First-principles data

1. monoclinic ordered VI<sub>1.25</sub>Br<sub>0.75</sub> (space group Cm): LDA (remark: not the ground state; doubtful: it includes the strain energy of another functional's geometry) alloy formation enthalpy from the P-3m1 parent compounds VI<sub>2</sub> and VBr<sub>2</sub> 14.22 meV per atom